First-principles data

In experiments on O3Y2 (Ia-3), the formation enthalpy is -1900 kJ/mol (298 K). We ran r²SCAN on hexagonal O3Y2 (P-3m1) (remark: doubtful: it includes the strain energy of another functional's geometry) and found that its formation energy is -3.83 eV/atom.